Computed values

Task: estimate the GGA-PBEsol result for Sc2AgSn (space group Fm-3m).
Answer: density of states within about 0.2 eV of the Fermi energy 1.095 states/eV per atom, average Fermi velocity 1.893 10⁵ m/s, GH 29.38 GPa, E_Hill 79.24 GPa, single-crystal elastic constant C11 101.3 GPa and single-crystal elastic constant C12 80.20 GPa

Task: estimate the GGA-PBEsol result for CdSn3Se4 (space group No. 123) (+3% shear strain between [100] and [001]).
Answer: density of states within about 0.2 eV of the Fermi energy 0.123 states/eV per atom, E(ε) − E(0) 1.064 meV per atom and shear stress 0.452 GPa

Q: What does SG4 give for PdGe2 (space group Pnnm)?
A: The density of states within about 0.2 eV of the Fermi energy is 0.336 states/eV per atom.

Task: estimate the r²SCAN result for Pt2Si (space group No. 225).
Answer: density of states within about 0.2 eV of the Fermi energy 0.545 states/eV per atom and average Fermi velocity 5.309 10⁵ m/s

Task: estimate the GGA-PBEsol result for Ba2IrPdO6 (space group No. 225) (on the lattice of Ba2IrNiO6).
Answer: density of states within about 0.2 eV of the Fermi energy 0.601 states/eV per atom, spin polarisation in the vicinity of the Fermi level -45.38 % and maximum atom-resolved spin moment 1.103 Bohr magnetons

Task: estimate the MS0 result for beta-W-type Nb3In (at 12 GPa).
Answer: density of states within about 0.2 eV of the Fermi energy 1.325 states/eV per atom

Task: estimate the r²SCAN result for ScGa2 (space group No. 191).
Answer: density of states within about 0.2 eV of the Fermi energy 0.360 states/eV per atom and average Fermi velocity 6.186 10⁵ m/s

Task: estimate the GGA-PBEsol result for AuNiSn (space group No. 129).
Answer: density of states within about 0.2 eV of the Fermi energy 0.609 states/eV per atom, GH 25.68 GPa, E_Hill 72.24 GPa, single-crystal elastic constant C11 157.9 GPa, single-crystal elastic constant C12 104.2 GPa and single-crystal elastic constant C13 106.8 GPa

Q: What does HSE12s+SOC give for Ti3Sn (space group No. 223)?
A: The density of states within about 0.2 eV of the Fermi energy is 1.334 states/eV per atom.

Task: estimate the GGA-PBEsol result for Ru2Cu2Zn3Cd (space group No. 69) (-1% biaxial strain in the (001) plane).
Answer: density of states within about 0.2 eV of the Fermi energy 0.406 states/eV per atom, E(ε) − E(0) 2.338 meV per atom and mean in-plane normal stress in the tension-positive convention -2.960 GPa

Q: What does r²SCAN give for V4CuZn (space group No. 123)?
A: The density of states within about 0.2 eV of the Fermi energy is 0.715 states/eV per atom.

Task: estimate the r2SCAN-L result for Hf2PdIr (space group No. 225) (on the lattice of Hf2MnIr).
Answer: density of states within about 0.2 eV of the Fermi energy 0.731 states/eV per atom

Task: estimate the optB88-vdW result for Hf3SnH (space group No. 221).
Answer: density of states within about 0.2 eV of the Fermi energy 0.891 states/eV per atom

Task: estimate the r2SCAN-L result for Heusler TiCo2Si.
Answer: density of states within about 0.2 eV of the Fermi energy 0.244 states/eV per atom, average Fermi velocity 3.758 10⁵ m/s, spin polarisation in the vicinity of the Fermi level 99.99 % and maximum atom-resolved spin moment 1.047 Bohr magnetons

Q: What does HSE give for HfNb5Pd2 (space group No. 71) (+2% biaxial strain in the (100) plane)?
A: The density of states within about 0.2 eV of the Fermi energy is 0.844 states/eV per atom, the E(ε) − E(0) is 5.449 meV per atom and the mean in-plane normal stress in the tension-positive convention is 2.185 GPa.

Task: estimate the GGA-PBEsol result for VGa (space group No. 63).
Answer: density of states within about 0.2 eV of the Fermi energy 0.562 states/eV per atom and average Fermi velocity 3.009 10⁵ m/s

Q: What does HSE give for YPd2P2 (space group P4/mmm)?
A: The density of states within about 0.2 eV of the Fermi energy is 0.341 states/eV per atom.

Task: estimate the HSE12+SOC result for MoRh2Zn (space group No. 123).
Answer: density of states within about 0.2 eV of the Fermi energy 0.413 states/eV per atom and average Fermi velocity 7.362 10⁵ m/s

Task: estimate the vdW-DF2 result for Sr2Ag3In (space group Cm).
Answer: density of states within about 0.2 eV of the Fermi energy 0.635 states/eV per atom

Task: estimate the optB88-vdW result for CoPd5 (space group No. 65).
Answer: density of states within about 0.2 eV of the Fermi energy 1.502 states/eV per atom, spin polarisation in the vicinity of the Fermi level -56.02 % and maximum atom-resolved spin moment 2.112 Bohr magnetons

Task: estimate the HISS result for TiF (space group No. 166).
Answer: density of states within about 0.2 eV of the Fermi energy 0.234 states/eV per atom and average Fermi velocity 1.424 10⁵ m/s

Q: What does DFT-LDA give for VSnS3Se (space group No. 156) (on the lattice of VPtS3Se)?
A: The density of states within about 0.2 eV of the Fermi energy is 0.425 states/eV per atom, the spin polarisation in the vicinity of the Fermi level is 17.04 % and the maximum atom-resolved spin moment is 0.719 Bohr magnetons.

Task: estimate the r2SCAN+SOC result for LaAgAl6 (space group No. 123).
Answer: density of states within about 0.2 eV of the Fermi energy 0.259 states/eV per atom

Task: estimate the LDA (VWN) result for HfSnS2Te2 (space group P3m1) (+3% uniaxial strain along [11-20]).
Answer: density of states within about 0.2 eV of the Fermi energy 0.228 states/eV per atom

Task: estimate the WC result for Cu4Si (space group No. 87).
Answer: density of states within about 0.2 eV of the Fermi energy 0.260 states/eV per atom

Q: What does AM05 give for TiAu (space group No. 123)?
A: The density of states within about 0.2 eV of the Fermi energy is 1.200 states/eV per atom, the average Fermi velocity is 4.335 10⁵ m/s, the direction-averaged ωp is 6.690 eV, the Drude plasma frequency for light polarized in the basal plane is 7.080 eV, the Drude plasma frequency for light polarized along c is 5.831 eV and the orientationally averaged ρλ figure of merit is 5.562 10⁻¹⁶ Ω m².

Q: What does MGGAC give for W3VN4 (space group No. 156)?
A: The density of states within about 0.2 eV of the Fermi energy is 0.595 states/eV per atom, the spin polarisation in the vicinity of the Fermi level is 25.65 % and the maximum atom-resolved spin moment is 0.877 Bohr magnetons.

Task: estimate the GGA-PBEsol result for Hf2Ta3N4 (space group No. 164) (on the lattice of Hf2Zr3N4).
Answer: density of states within about 0.2 eV of the Fermi energy 0.375 states/eV per atom

Q: What does HSE give for Hf2Sn (space group No. 139) (on the lattice of Ti2Sn)?
A: The density of states within about 0.2 eV of the Fermi energy is 0.295 states/eV per atom and the average Fermi velocity is 4.153 10⁵ m/s.

Q: What does r2SCAN+SOC give for Cd2HfZn3 (space group P4/mmm) (on the lattice of Mg2HfZn3)?
A: The density of states within about 0.2 eV of the Fermi energy is 0.280 states/eV per atom.

Task: estimate the GGA-PBEsol result for A15 Nb3Sn (space group Pm-3n) (+1.6% uniaxial strain along [001]).
Answer: density of states within about 0.2 eV of the Fermi energy 1.294 states/eV per atom, E(ε) − E(0) -0.581 meV per atom and uniaxial stress (+ tensile, − compressive) 1.696 GPa

Q: What does TM give for ordered AlSb0.5As0.5 (space group No. 123) (+1.2% uniaxial strain along [110])?
A: The density of states within about 0.2 eV of the Fermi energy is 0.505 states/eV per atom, the average Fermi velocity is 6.149 10⁵ m/s, the E(ε) − E(0) is 1.154 meV per atom and the uniaxial stress (+ tensile, − compressive) is 1.657 GPa.